Computed values

Compound; Space group; Method; Lowest optical phonon at the zone centre (negative if imaginary) [cm⁻¹]
monoclinic AlB5N5Sb; Cm; PET-OMat-S+D3(BJ) (machine-learned potential); 52.72